Simulation summary

| Crystal | System | Theory | Remark | Electron-impact TICS at 50 eV [Å²] | Electron-impact TICS at 70 eV [Å²] | Electron-impact TICS at 100 eV [Å²] | Electron-impact TICS at 200 eV [Å²] | Electron-impact TICS at 500 eV [Å²] | Electron-impact TICS at 1000 eV [Å²] |
|---|---|---|---|---|---|---|---|---|---|
| gaseous GeMe3(NiPr2) | name: (diisopropylamino)trimethylgermane | binary-encounter-Bethe (BEB) theory on G0W0 levels//ωB97X-D3(BJ) | not checked against measurements | 32.5 | 34.0 | 32.8 | 25.5 | 14.7 | 8.87 |
| gaseous Y(OH) | name: hydroxoyttrium | binary-encounter-Bethe (BEB) theory on G0W0 levels//ωB97X-D3(BJ) | not checked against measurements | 8.68 | 8.46 | 7.81 | 5.90 | 3.39 | 2.04 |
| gaseous MoCp2Cl | name: chlorobis(cyclopentadienyl)molybdenum | binary-encounter-Bethe (BEB) theory on G0W0 levels//ωB97X-D3(BJ) | not checked against measurements | 33.8 | 35.0 | 33.5 | 26.1 | 15.1 | 9.10 |
| gaseous Sn(tBu)(NMe2) | name: (tert-butyl)(dimethylamido)tin | binary-encounter-Bethe (BEB) theory on G0W0 levels//ωB97X-D3(BJ) | not checked against measurements | 24.8 | 25.6 | 24.4 | 18.8 | 10.8 | 6.48 |
| gaseous Mo(CO)5(OH2) | name: aquapentacarbonylmolybdenum | binary-encounter-Bethe (BEB) theory on G0W0 levels//ωB97X-D3(BJ) | not checked against measurements | 22.1 | 24.1 | 24.2 | 20.2 | 12.4 | 7.66 |
| gaseous La(iPrCp)2 | name: bis(isopropylcyclopentadienyl)lanthanum | binary-encounter-Bethe (BEB) theory on G0W0 levels//ωB97X-D3(BJ) | not checked against measurements | 49.6 | 51.1 | 48.7 | 37.6 | 21.6 | 13.0 |